At the r2SCAN shifted to the HSE06 gap level, Zn2MgO3 [Cc] shows a threshold energy for direct absorption of 1 per micrometer of 3.28 eV, a calculated absorption onset relative to the band gap of 0.03 eV, a threshold energy for direct absorption of 10 per micrometer of 3.97 eV, a direct absorption coefficient at 589 nm of 0.00 per μm and a limiting efficiency of a 0.5-micrometre-thick solar cell based on the direct absorption spectrum of 2.4 %.
According to r2SCAN meta-GGA, Bi2Ni4Ti3Sb2 [I-42m] has a nearest-neighbour Ni–Sb distance of 2.50 angstrom, a nearest-neighbour Ti–Ni distance of 2.51 angstrom and a nearest-neighbour Ni–Bi distance of 2.63 angstrom.